DFT results

Zr7VNi8As8 (Pm)
functional: r2SCAN
magnetic moment: 0.00 μB/atom

B3 Li1 Na1 Si1 (P-3m1)
functional: r2SCAN+rVV10
elongation ratio of the Wulff shape: 1
equilibrium morphology flatness: 3.07
proportion of the equilibrium particle surface occupied by the dominant facet type: 56 %